Crystal; Case; Method; Remark; Result
2H-aluminum nitride; Na_{Al} defect, charge -2, no free-carrier scattering, 1e20 defects/cm³, averaged over directions; HSE06 (partly with r²SCAN force constants) + T-matrix and Boltzmann transport; "the same calculation in r2SCAN missed its lab check on dopants that give free carriers; the defect's scattering is probably a little low"; "lattice thermal conductivity at 200 K 276 W/(m K); lattice thermal conductivity at 400 K 132 W/(m K); lattice thermal conductivity at 600 K 90.1 W/(m K)"
gas-phase reaction InH2I → InHI + H; -; PBE0-D3(BJ); -; "In-H distance to the leaving ligand in the reactant 1.710 Å; total Wiberg-Mayer bond order to the leaving ligand 0.91; relaxed force constant of the bond that breaks 199 N/m; Bader charge on the leaving ligand in the reactant -0.32 e; electronic dissociation energy to unrelaxed fragments 288 kJ/mol"